Calculated properties

## YSc24In7S48 in R3, #146
r2SCANh results
formation energy per atom: -1.9 eV per atom

## Zr2Cu2Ga3 in Cmcm, #63
r2SCAN results
formation energy per atom: -0.5 eV per atom

## Pd5TlSb3 in Cmcm, #63
r2SCAN results
formation energy per atom: -0.4 eV per atom

## ScTi9N9 in P-1, #2
r2SCAN results
formation energy per atom: -1.9 eV per atom